Compound & System & Method & Remark & Result & measured \\
\hline
F-43m InAs(111)A/R-3c Al$_{2}$O$_{3}$(0001) interface & - & r2SCAN+rVV10 & - & work of separation 1.07 J/m²; shortest distance across 2.43 Å; interface dipole 0.75 eV & - \\
Ni(111) on PbF2(110) (fluorite structure) & - & r2SCAN+rVV10 with HSE06 band edges & - & electron barrier 2.40 eV & - \\
NiSi$_{2}$ contact on CdS(000-1) & - & r2SCAN with HSE06 band edges & this method failed a lab check: a barrier's change between two contacts on one III–V crystal; this method failed a lab check: a barrier's change between two nitrides or other such compounds on Si or Ge & electron barrier 0.89 eV; hole barrier 1.27 eV & - \\
Pnma Mg2SiO4(101) on F-43m ZnSe(100) & - & r2SCAN+rVV10 with HSE06 band edges & - & valence offset (film less substrate) -2.03 eV; conduction offset (film less substrate) 2.41 eV & - \\
Ni(111) bonded to HfO$_{2}$(−111) (baddeleyite structure) & - & r2SCAN+rVV10 with HSE06 band edges & - & electron barrier 2.27 eV & Ni on HfO2: Schottky barrier for electrons 3.4 eV (ALD film on (100) Si, internal photoemission) \\
Hf5Si3 on Si(111), with segregated Al & - & DFT (r2SCAN) & - & interface energy 0.94 J/m² & - \\
amorphous Si$_{0.9}$Mg$_{0.1}$O$_{1.9}$/4H-SiC insulator-semiconductor interface & - & r2SCAN with hybrid band edges & a learned potential made the glass; this method failed a lab check: barrier for electrons & electron barrier 2.948 eV & - \\
ZrSSe/WSSe vdW heterojunction & - & HSE06 with r2SCAN's spin-orbit shift & - & computed lower sheet's gap 1.904 eV; computed upper sheet's gap 1.376 eV & - \\
P4/mmm FePt(101)/Pm-3m Sr$_{3}$SnO(111) interface & - & r2SCAN+rVV10 & - & work of separation 2.49 J/m²; shortest distance across 2.80 Å; contact potential 1.88 eV & - \\
P6$_{3}$mc AlN(11-20)/Fd-3m Si(110) heterojunction & - & r2SCAN+rVV10 with dielectric-dependent hybrid r2SCAN band edges & this method missed its lab check & valence offset (film less substrate) -3.36 eV; conduction offset (film less substrate) 2.21 eV & the interface of Si with AlN: valence band offset 2.8 eV (in size, film, XPS), conduction band offset 2.3 eV (AlN's edge is the higher, film, evaluated from XPS band alignment) \\
F-43m SiGe(110)/P-4m2 AlGaAs$_{2}$(112) [zincblende (110)] heterojunction, lattice match 2 & - & r2SCAN+rVV10 with HSE06 band edges & not checked against measurements & valence offset (film less substrate) 0.57 eV; conduction offset (film less substrate) -0.17 eV & - \\
I4$_{1}$/amd WB(001)/Immm CsS(011) interface & - & r2SCAN+rVV10 & this method failed a lab check: work of separation & work of separation 0.39 J/m² & - \\
Pbam PbZrO$_{3}$(001)/P4/nmm CaHI(001) heterojunction & - & r2SCAN+rVV10 with HSE06 band edges & - & valence offset (film less substrate) 1.22 eV; conduction offset (film less substrate) 0.84 eV & - \\
amorphous Al$_{2}$O$_{3}$ with an Al$_{3}$Ag metal gate & - & DFT (r2SCAN) & a learned potential made the glass & work function of the parted electrode 4.158 eV; unrelaxed work of separation 1.421 J/m² & - \\
Fm-3m CaF$_{2}$(111)/P4/mmm TiAl(001) interface & - & r2SCAN+rVV10 & an idealized interface; this method failed its lab check & inverse interface capacitance with relaxed ions -1.9 m²/F; added equivalent oxide thickness with relaxed ions -0.7 Å & - \\
amorphous Hf0.9La0.1O1.95 on GaAs & - & r2SCAN with hybrid band edges & a learned potential made the glass; this method failed its lab check & electron barrier 1.984 eV; hole barrier 2.861 eV & - \\
Fm-3m K2Pt(111) on P-3m1 CaMg2Bi2(0001) & - & r2SCAN+rVV10 & - & work of separation 0.75 J/m²; shortest distance across 2.60 Å; interface dipole -1.60 eV & - \\
Fm-3m PbSe(110) on F-43m InP(110) & - & r2SCAN+rVV10 with HSE06 band edges & - & valence offset (film less substrate) 0.39 eV & - \\
Cmcm LaRh(010)/P6$_{3}$/mmc BN(0001) interface & - & r2SCAN+rVV10 & - & shortest distance across 3.24 Å; interface dipole 0.87 eV & - \\
Ni(111) bonded to C(111) (diamond structure) & - & r2SCAN+rVV10 & - & spacing 1.86 Å & - \\
TiAl2 on BAs(001) & - & DFT (r2SCAN) & - & interface energy 1.18 J/m² & - \\
ML PbI$_{2}$ supported on In(101) & - & r2SCAN+rVV10 & - & unrelaxed work of separation 0.247 J/m²; spacing 3.57 Å; work function of the contact 3.947 eV; change of vacuum level on adding the sheet -0.060 eV & - \\
amorphous HfO$_{2}$ with a Sb$_{3}$Pt metal gate & - & DFT (r2SCAN) & a learned potential made the glass; this method failed a lab check: effective work function on HfO₂ & effective work function 4.801 eV & - \\
YZn contact on CdSe(10-10) & - & r2SCAN with HSE06 band edges & this method failed its lab check & electron barrier -0.23 eV; hole barrier 1.64 eV & - \\
Pnma CaZrO$_{3}$(001)/I-42d CuInSe$_{2}$(110) interface & - & r2SCAN+rVV10 & - & work of separation 1.06 J/m²; shortest distance across 1.95 Å; interface dipole -1.10 eV & - \\
F-43m InAs(110) on Fm-3m MgO(100) & - & r2SCAN+rVV10 & - & work of separation 0.31 J/m²; shortest distance across 2.99 Å; interface dipole 0.24 eV & - \\
Pbam PbZrO$_{3}$(001)/F-43m AlP(100) interface & - & r2SCAN+rVV10 & - & work of separation 1.76 J/m²; shortest distance across 1.76 Å; interface dipole -2.09 eV & - \\
I4/mcm Mo$_{5}$Si$_{3}$(101)/P6$_{3}$/mmc Mg(0001) interface & - & r2SCAN+rVV10 & - & work of separation 2.44 J/m²; shortest distance across 2.62 Å; contact potential 0.74 eV & - \\
amorphous Al$_{2}$O$_{3}$ with a GaW metal gate & - & r2SCAN with HSE06 band edges & a learned potential made the glass; doubtful & hole barrier 4.254 eV & - \\
Se-doped TiGe$_{2}$(010)/Ge(001) interface (Se on Ge site) & 1.24 x 10^14 cm^-2 & DFT (r2SCAN) & the contact is strongly strained; an idealized interface; this method failed its lab check & energy relative to the main interface site (in place of Ge, in the third atomic layer of TiGe2) 0.41 eV; energy relative to the main interface site (in place of Ge, in the interior of TiGe2) 0.88 eV & - \\
Pm-3n Mo3Ge(111) on P-3m1 Pr2O2Se(0001) & - & r2SCAN+rVV10 & - & shortest distance across 2.01 Å; interface dipole 1.20 eV & - \\
crystalline MoZrC2 on amorphous HfO2 with 7 O/nm² between them & - & r2SCAN with HSE06 band edges & a learned potential made the glass; doubtful & hole barrier 3.658 eV & - \\